thermal ALD of Ni on Ni(111) using NiCp(NO) followed by H2O2, doses: 10 Pa for 2 s then 100 Pa for 10 s, with 5 s purges by a mean-field microkinetic model on optB88-vdW//rev-vdW-DF2 (worse than guessing on published processes) (remark: this model missed its lab check; the model has no sink for the precursor's carbon, so any that stays limits growth; self-limited growth) -> net areal density of Ni atoms added per cycle at 300 °C 3.7 atoms/nm², net areal density of Ni atoms added per cycle at 400 °C 4.6 atoms/nm²
clean CoSi2(111) surface with Si–Co–Si trilayer termination, surface Co atom (bonded to 6 Si, and to Cl of the adsorbate; 0.6 Å below the adsorbate-free surface's top heavy atom) beside reacted PCl3 (split into P (on Co and Si), 2 × Cl (on Si) and Cl (on Co and Si)), coverage 0.91 per nm² by r²SCAN ΔSCF on r²SCAN+rVV10 geometries (remark: its lab check passed, but had no case like this; its calibration, in a metal, may not carry over; other products may be lower) -> E_B(Co 2p3/2) (E_F = 0, calibrated to one experimental line) 778.14 eV
alpha-quartz silicon dioxide, pair made of a Ga substitutional on Si and a B substitutional on Si, in its lowest form at each charge by DD-r²SCAN (remark: the pair may not be bound; not checked against measurements) -> trap level E_t − E_v (-/2-) 5.53 eV, dε(-1/-2)/dP, referenced to the VBM -20 meV/GPa, d(E_C − E_T)/dp, -1/-2 level 149 meV/GPa
amorphous mixed oxide of indium, gallium and zinc in the atomic proportions 2:3:1, In atom (bonded to 6 O; 3.90 Å from the defect) at interstitial H (charge -1; as H on metal; nearest metals In at 1.8 Å, Ga at 1.9 Å, In at 2.5 Å, Zn at 2.6 Å and In at 3.2 Å) by LAK on r²SCAN geometries (remark: such values missed their lab check, which had only other elements; a learned potential made the glass; usually not the lowest form at this charge) -> indium-115 quadrupolar coupling C_Q 192 MHz
silicon carbide (SiC) (space group F-43m), in biaxial tension in (100), equal strains in the plane, free along its normal by PBEsol -> in-plane Cauchy stress (σ_1 + σ_2)/2 under 12% biaxial strain 35.7 GPa, in-plane Cauchy stress (σ_1 + σ_2)/2 under 14% biaxial strain 39.5 GPa, in-plane Cauchy stress (σ_1 + σ_2)/2 under 16% biaxial strain 42.7 GPa, in-plane Cauchy stress (σ_1 + σ_2)/2 under 18% biaxial strain 45.2 GPa, in-plane Cauchy stress (σ_1 + σ_2)/2 under 20% biaxial strain 47.0 GPa, in-plane Cauchy stress (σ_1 + σ_2)/2 under 22% biaxial strain 48.5 GPa
wurtzite aluminum nitride (space group P63mc), pair made of a Ge substitutional on Al and a Be substitutional on Al, charge -1, spin 1/2, about Cs symmetry, nucleus: Al with 4 N at 1.89 to 1.91 Å, 2.94 Å from the atom with the most spin, mean of 2 alike, the lower in isotropic coupling's size of 2 such by DD-PBE0 on HSE06 geometries (remark: this charge is never the stable one) -> e²qQ/h of ²⁷Al -2.60 MHz, ∫(ρ↑ − ρ↓) dV over the atom's Voronoi cell 0.001 electrons
α-aluminum oxide (space group R-3c), pair made of a Ga substitutional on Al and a Cl substitutional on O, charge 0, spin 1/2, about C1 symmetry, nucleus: O with 3 Al at 1.81 to 1.90 Å and 1 Ga at 2.03 Å, 2.03 Å from the atom with the most spin by r²SCAN on HSE06 geometries (remark: this charge is never the stable one; in a test radical the isotropic part was over 25% off the all-electron value) -> isotropic ¹⁷O HFCC -153 MHz, anisotropic ¹⁷O hyperfine coupling constant b (A∥ = a + 2b) -18.4 MHz
dimolybdenum nitride (Mo2N) (space group I41/amd), Mg substitutional on Mo by r2SCAN (remark: not checked against measurements; the host's order may not be its lowest; the perfect host can distort, which makes this less sure; the ideal crystal is unstable in this method; may not be converged with the cell's size) -> heat of solution of magnesium (references: bulk Mg and bulk Mo) -0.98 eV
Ru(10-10) with a terrace O coverage of 9.8 nm⁻², etch step *RuO + *O → RuO2(g) (the Ru is an adatom, and takes O from the terrace), 0.92 nm² cell by r²SCAN+rVV10 (remark: r2SCAN+rVV10's magnetism here may be an artefact) -> interatomic Ru-O distance in the activated complex (bond made by the reaction) 2.08 Å, Ru-O interatomic distance at the saddle point, shorter of two bonds the reaction breaks 2.05 Å, r‡(Ru-O), longer of two cleaved bonds 2.28 Å, lower bound on the barrier's imaginary frequency along the reaction coordinate at the transition state 166 cm⁻¹
niobium mononitride (NbN) (space group P-6m2), In diffusing interstitially by PBEsol on r²SCAN geometries (remark: not checked against measurements) -> 3D migration barrier 2.76 eV, highest saddle-point energy along the In diffusion path relative to bulk In 16.77 eV
Hf0.75Zr0.25O2 (polar orthorhombic Pca2₁) doped with Al on 12.5% of the cation sublattice and charge-balanced by vacancies on 3.12% of O sites, stress-free, one quasi-random Hf21Zr7Al4O62 cell by r²SCAN+rVV10 -> mean polar off-site displacement of the anion sublattice from fluorite 0.194 Å
a-AlOF, ligand transfer F* + Al(C2H5)3 → C2H5* + AlF(C2H5)2, which hands C2H5 to a top Al atom (originally bonded to 4 F and 2 O), 1.39 nm² cell by rev-vdW-DF2//r²SCAN+rVV10 (remark: not checked against measurements; one site of one small amorphous model; the starting site has a lower form) -> energy of the most strongly bound state found relative to the separated reactants -2.01 eV, ΔE (most strongly bound state found → separated products) 1.79 eV
wurtzite gallium(III) nitride (space group P63mc), Ni substitutional on Ga, charge -1, 2 unpaired electrons, no free-carrier scattering, 1e20 defects/cm³ by r²SCAN + T-matrix and Boltzmann transport (remark: this method missed its lab check on dopants that give free carriers; the defect's scattering is probably a little low; leaves out scattering by the defect's spin or reorientation) -> κ_L (⊥ c, 300 K) 127 W m-1 K-1, phonon thermal conductivity parallel to the c-axis at T = 300 K 141 W m-1 K-1
W solute at the fcc Rh Σ3 (112)[1-10] STGB, substituting for Rh, 1.41 solute atoms per nm² by r²SCAN + Landauer transport (remark: this method missed its lab check on pure metals' clean boundaries; the solute hardly binds there; the solute's site lies off the boundary plane; may not be converged) -> change in specific resistance relative to the clean grain boundary 0.046 fΩ m², specific resistance (resistance × area) 0.414 fΩ m², average probability of electron reflection 48.9 %, conductance per area from the Landauer formula 1.182 ×10¹⁵ S/m²
rutile titania (space group P42/mnm), Cu substitutional on Ti, net spin 1 μB at charge -2 and 0 μB at charge -3 by HSE06 + one-dimensional multiphonon theory (remark: the carrier changes its orbital on the way; depends on the cell's size; other routes probably dominate; such values missed their lab check badly, and real capture can be far faster) -> direct nonradiative multiphonon electron capture cross section at T = 300 K, initial charge state -2 3.7e-17 cm², direct nonradiative multiphonon electron capture cross section at T = 150 K, initial charge state -2 5.1e-17 cm², direct nonradiative multiphonon electron capture cross section at T = 450 K, initial charge state -2 2.9e-17 cm², electron capture coefficient C_n at 300 K by direct multiphonon capture, initial charge state -2 4.6e-10 cm³/s, activation energy of the electron capture cross-section near 300 K, charge state -2 -0.01 eV
near-interfacial O vacancy in the am-Al2O3/SnO(001) heterostructure, 6.1 Å into the amorphous Al2O3 from interface 2, at a site bonded to 3 Al, Fermi level at the VBM of SnO, against O2 molecules by r²SCAN+rVV10 (remark: one site in one model; not checked against measurements) -> formation energy for a defect charge of +1 6.55 eV
nickel disilicide (NiSi2) (space group Fm-3m), Co diffusion via vacancies, on Ni's site, paired with a vacancy of Ni by r2SCAN -> Q_B(Co, TS) from Bader charge analysis -0.60 e, μ(Co) at the transition state 0 μB, relaxation volume at the saddle point 0.2 Å3, closest Co-Si contact in the saddle-point configuration 2.18 Å, closest Co-Ni contact in the saddle-point configuration 2.70 Å
first transition state in the aqueous cleavage of the Si-H bond of Si(SiH3)3-H (a cluster model of silicon) by HF2⁻, 2 further explicit waters, etchant at 1 mol/L, associative path; at this point: Si-F forms by B3LYP-D4/C-PCM -> Si-H bond distance (bond to the leaving group) 1.485 Å, imaginary frequency (absolute value) 106 cm⁻¹, interatomic distance r(Si-F) for the developing bond 2.238 Å, ∠(forming bond, bond to LG) 80 °
titanium trialuminide (TiAl3) (space group I4/mmm), V_Al–He complex, the lowest of the inequivalent Al sites, He next to 4 Ti and 8 Al, including the vacancy's formation, He taken from He gas, removed Al referred to the pure element by RPBE on rescaled r²SCAN geometries (remark: not checked against measurements) -> solution energy without ZPE correction 3.30 eV, energy of solution corrected for zero-point vibrations using r2SCAN frequencies 3.36 eV
amorphous Ga-Zn oxide (Ga:Zn = 1:1), Zn atom (bonded to 4 O at 1.92 to 2.22 Å) (the lower in coupling of 2 such), defect-free, quenched sample 5 by r²SCAN with semicore states (remark: such values missed their lab check; a learned potential made the glass) -> nuclear quadrupole coupling constant C_Q of ⁶⁷Zn 28.8 MHz
Si(100)-(2×1):H with one H per dimer atom, etch step (*Si)2(*SiH)Si(NH2) + HCl(g) → (*Si)2SiCl(NH2) + *SiH2 (HCl breaking the Si-Si dimer bond), 1.18 nm² cell by rev-vdW-DF2//r²SCAN+rVV10 (remark: r2SCAN+rVV10 missed its lab check on barriers; a higher saddle may lie on the way; a proton is already shared or passed in the adsorbed state) -> activation energy E_a with respect to the adsorbed reactant state 1.32 eV
amorphous GeSe2, one N2 molecule, at one cell's lowest site, centred 1.89 Å from the nearest atom of the undisturbed glass, closest contact N to Se 3.34 Å by r²SCAN on r²SCAN+rVV10 geometries (remark: not checked against measurements; a learned potential made the glass; counted from a lower form of the glass) -> energy of solution from the gas phase (negative if energetically favourable) 0.03 eV
nitrided SiO2/4H-SiC(11-20), Si atom (bonded to 4 C at 1.85 to 1.96 Å; 3.0 Å from the defect's centre; 5.3 Å into the 4H-SiC from the other interface) at interstitial H (charge +1; 7.3 Å into the 4H-SiC from the interface) in a stack by PBEsol ΔSCF on HSE06 geometries (remark: atoms' shifts narrowly missed their lab check; one small model of the interface; the frozen core made Si's shifts 12% too large in test molecules) -> Si 2p chemical shift relative to the same atom in the absence of the defect 0.95 eV, Si 2p core-level shift in the initial-state approximation, with respect to the same atom in the absence of the defect 0.97 eV, Si 2p chemical shift due to final-state effects, relative to the same atom in the defect-free system -0.02 eV
ruthenium aluminide (RuAl) (space group Pm-3m), Zr diffusion via vacancies, on Al's site, paired with a vacancy of Al by r2SCAN (remark: not checked against measurements; a structure wasn't relaxed in its final electronic state; an upper bound; activation energies built on it missed their lab check) -> 3D migration barrier 3.42 eV, energy of the highest solute–vacancy exchange transition state above the lowest-energy solute–vacancy pair 3.28 eV
HfAl2O5 (amorphous), one H2 molecule, at one cell's lowest site, centred 2.3 Å from the nearest atom of the undisturbed glass, closest contact H to O 2.27 Å by PBE0-D3(BJ) on r²SCAN+rVV10 geometries (remark: not checked against measurements; a learned potential made the glass; for the intact gas, which may also react with the glass) -> energy of solution from the gas phase (negative if energetically favourable) 0.19 eV
an adlayer of NiCp on Al-terminated NiAl(100), 1.0 nm² cell by rev-vdW-DF2 (remark: not checked against measurements) -> integral formation energy per adsorbate at 1.0 nm⁻², Ni(s)/CH4(g)/H2(g) references 3.52 eV, integral formation energy per adsorbate at 2.0 nm⁻², Ni(s)/CH4(g)/H2(g) references 3.62 eV, integral formation energy per adsorbate at 3.0 nm⁻², Ni(s)/CH4(g)/H2(g) references 3.73 eV, integral formation energy per adsorbate at 4.0 nm⁻², Ni(s)/CH4(g)/H2(g) references 4.24 eV
Mo(CH2CHCHCH2)2(CH2CHCHCH)(ads) → Mo(CH2CHCHCH2)2(ads) + CH2CHCHCH(ads) on Mo(110) by optB88-vdW//rev-vdW-DF2 (remark: this method puts whole depositions too far uphill) -> ΔE of reaction with adsorbates at infinite separation 0.14 eV
NiSi (space group Pnma), Nb migration by the interstitial mechanism, axes b < a < c by r2SCAN -> Q_B(Nb, TS) from Bader charge analysis 1.04 e, μ(Nb) at the transition state 0 μB, relaxation volume at the saddle point 25.7 Å3, closest Nb-Si contact in the saddle-point configuration 2.42 Å, closest Nb-Ni contact in the saddle-point configuration 2.56 Å
one Ar atom on free-standing 1H-MoSe2 monolayer doped with one O on an upper-face Se site by rev-vdW-DF2 on r²SCAN+rVV10 geometries (remark: r2SCAN+rVV10 missed its lab check on the few such cases measured) -> upper-side physisorption binding energy, negative if binding is favourable -0.155 eV, adsorption energy (in its physisorption well on the way out below, negative if bound) -0.087 eV
beta-silicon nitride (space group P63/m), Tc substitutional on Si, net spin 1 μB at charge -2 and 0 μB at charge -3, in a metastable form at charge -2 by r2SCAN (remark: one charge is never the lowest (negative U); such values missed their lab check) -> reorganisation energy λ for q = -2, starting at the q = -3 equilibrium geometry 0.74 eV, electron–phonon coupling strength (Huang–Rhys factor) in charge state -2, from the geometry of charge state -3 17, 1D effective phonon energy ħΩ, charge -2, -2/-3 CCD 35 meV, reorganisation energy λ for q = -3, starting at the q = -2 equilibrium geometry 0.77 eV, electron–phonon coupling strength (Huang–Rhys factor) in charge state -3, from the geometry of charge state -2 17, 1D effective phonon energy ħΩ, charge -3, -2/-3 CCD 38 meV
ZnTe:Ga (F-43m, N_Ga = 5.6×10²⁰ cm⁻³, 3.12% of Zn sites), periodic array of neutral dopants, at the undoped r2SCAN+rVV10 lattice, no spin-orbit coupling by LAK on r²SCAN geometries (remark: not checked against measurements) -> theoretical band centre of the majority-spin Ga s impurity band in the band gap above the VBM 1.61 eV, theoretical bottom of the Ga s in-gap level in the majority-spin channel, referenced to the valence band maximum 1.31 eV, theoretical E_top of the majority-spin Ga s gap level − E_VBM 1.69 eV, fractional occupation of the majority-spin Ga s level within the gap 100 %, share on Ga of the majority-spin Ga s level in the gap 30 %
a-HfO2 (6.7 OH/nm²), O atom (in C4H10O3P; bonded to H and P; donating an H bond to O) of reacted BuPO3H2 (split into C4H10O3P (on Hf) and H (on O)), coverage 0.42 per nm² by r²SCAN+rVV10 (remark: one small patch, and a learned potential made the glass; other products may be lower) -> O-H bond distance 1.02 Å, O-P bond distance 1.56 Å, H···O hydrogen-bond length (as donor) 1.57 Å, height relative to the topmost heavy atom of the surface before adsorption 1.2 Å